4H-SiC [P63mc], Cl on C's site next to a vacancy of Si, 4H polytype, charge +1, spin 1, on the hexagonal site of Si and the quasi-cubic site of C, about Cs symmetry, nucleus: C with 4 Si at 1.88 to 1.89 Å, 2.96 Å from the atom with the most spin, mean of 2 alike; PBEsol on HSE06 geometries; carbon-13 contact hyperfine coupling: 6.17 MHz; dipolar part of the ¹³C hyperfine interaction, (A∥ − A_iso)/2: 1.75 MHz; spin-up minus spin-down electron count in the atom's Voronoi cell: 0.033 electrons